Computed values

We ran HISS on interstitially incorporated C close to where the SiO2 film meets the Si(001) substrate in model 2 (1.3 Å into the Si from interface 1, bonded to 3 Si at charge +1, bonded to 3 Si at charge -2) (remark: one site in one model; one charge is only metastable; its rebonding leaves an atom further out short of a bond; the same calculation in HSE06 missed its lab check) and found that its trap energy ET − EV for the -1/-2 transition, referenced to the Si valence band is 1.78 eV.

When a near-interface V_Si decorated with H at the Si4O5N2–Si(001) interface (1.0 Å into the Si from interface 1) is calculated with HSE06 (remark: one site in one model; the passivant doesn't stay bonded at the defect; the defect moves or rebonds away from this site; this method missed its lab check), the trap energy ET − EV for the +1/0 transition, referenced to the Si valence band is 0.76 eV.

We ran HSE06 on interstitial H near the interfaces of HfO2 on an interfacial SiO2 layer on Si(110) (3.4 Å into the Si from interface 1, the upper (110) face of Si against SiO2, bonded to 2 Si at charge +1, bonded to 1 Si at charge -1) (remark: one site in one model; its depth differs with its charge; this method missed its lab check) and found that its trap energy ET − EV for the +1/-1 transition, referenced to the Si valence band is 0.85 eV, its trap level depth Ec − Et for the +1/-1 transition, relative to Ec of silicon is 0.27 eV, its thermodynamic charge-state transition energy (+1/-1) measured from the valence band top of amorphous SiO2 is 4.40 eV, its conduction band minimum of amorphous SiO2 minus the (+1/-1) charge transition level is 3.07 eV, its thermodynamic charge-state transition energy (+1/-1) measured from the valence band top of amorphous HfO2 is 3.71 eV and its conduction band minimum of amorphous HfO2 minus the (+1/-1) charge transition level is 1.84 eV.